compound	symmetry	case	method	remark	result
ZnGaInO<sub>4</sub>	P2/m, No. 10	(Al<sub>Ga</sub>–F<sub>i</sub>) defect complex, Ga and Zn ordered in rows, charge 0, spin 1/2, about C1 symmetry, nucleus: Al with 1 F at 1.78 Å and 5 O at 1.83 to 2.07 Å, part of the defect, 2.07 Å from the atom with the most spin	DD-PBE0 on HSE06 geometries	the isotropic part lacks core polarization	isotropic ²⁷Al hyperfine coupling a -10.1 MHz; axial ²⁷Al hyperfine coupling b (A∥ = a + 2b) 1.23 MHz
gaseous GeH2(CF3)⁻	-	singlet, anion of: dihydrido(trifluoromethyl)germanium	ωB97X-D3(BJ)	-	Ge-H distance (center to ligand) 1.599 Å; Ge-C distance 2.075 Å; C-Ge-H angle 92 degrees; H-Ge-H angle 94 degrees
hydroxylated α-Al<sub>2</sub>O<sub>3</sub>(0001) surface with 15.3 bridging OH groups per nm²	-	surface O atom (bonded to 2 Al, and to Ga of the adsorbate; accepting an H bond from O; level with the adsorbate-free surface's top heavy atom) beside the adsorbed product of the step O-H* + GaEt3 → O-GaEt2* + C2H6, coverage = 0.73/nm2	r2SCAN on r2SCAN+rVV10 geometries	the product may have lower forms	Bader charge of O (ground state) -1.51 e; Bader charge of O (with the core hole, counting its charge) -0.88 e
Zr2P	Cmmm	-	r2SCAN+rVV10//rev-vdW-DF2	not checked against measurements	harmonic enthalpy of formation at 298 K (from solid Zr and black phosphorus) -1.220 eV/atom